First-principles data

monoclinic Y2TiWO8 (C2, No. 5), gap: HSE06, wavelength: 589, thickness: 500 by r2SCAN with independent particles and HSE06's gap, at 589 nm -> refractive index at 589 nm, if that lies below the direct gap 2.17, birefringence at 589 nm, if that lies below the direct gap 0.126